First-principles data

Task: estimate the HSE06 result for P at the O position in c-In2O3 (charge +2, spin 1/2, about C1 symmetry, nucleus: In with 5 O at 2.11 to 2.23 Å and 1 P at 2.74 Å, 2.74 Å from the atom with the most spin) (remark: this charge is never the stable one).
Answer: quadrupole coupling eQVzz/h of ¹¹⁵In 219 MHz, field-gradient asymmetry η 0.12, net spin on the atom (in its Voronoi cell) 0.045 electrons, net s spin on the atom (in its PAW sphere) 0.001 electrons, net p spin on the atom (in its PAW sphere) 0.011 electrons and net d spin on the atom (in its PAW sphere) 0.013 electrons